DFT results

PET-OMat-S (machine-learned potential) gives a two-dimensional crystal of HfS2 (hafnium disulfide) (-1.5% biaxial strain in its plane) a lowest zone-center optical phonon frequency (negative if imaginary) of 126.8 1/cm.